Task: estimate the LAK on r²SCAN geometries result for a Ga atom (neighbours O at 1.85, 1.86 and 1.87 Å; nearest metal In at 3.02 Å; 1.77 Å from the defect) with the most spin in its sphere at an O vacancy holding one H (charge 0; as H on metal; the missing O was bonded to 3 Ga; nearest metals Ga at 1.8 Å, In at 2.0 Å, Ga at 2.7 Å, Ga at 3.3 Å and Ga at 3.4 Å) in amorphous In-Ga-O with In:Ga = 1:1 (remark: a learned potential made the glass; this form is never the stable one in HSE06).
Answer: integrated s spin density within the atom's PAW sphere 0.080 electrons, on-site p spin magnetisation within the PAW radius 0.104 electrons and d-projected spin population within the atomic PAW sphere 0.007 electrons

Task: estimate the HSE06 on r²SCAN geometries result for an In atom (neighbours O at 2.15, 2.15, 2.20 and 2.48 Å; nearest metal Zn at 2.93 Å; 3.68 Å from the defect) with the most spin in its sphere at an O vacancy holding one H (charge 0; as H on metal; the missing O was bonded to 3 In and 1 Zn; nearest metals Zn at 1.6 Å, In at 2.1 Å, In at 2.2 Å, In at 3.6 Å and In at 3.6 Å) in amorphous 4:1:1 indium-gallium-zinc oxide (remark: a learned potential made the glass; this form is never the stable one in HSE06).
Answer: integrated s spin density within the atom's PAW sphere 0.171 electrons, on-site p spin magnetisation within the PAW radius 0.089 electrons and d-projected spin population within the atomic PAW sphere 0.004 electrons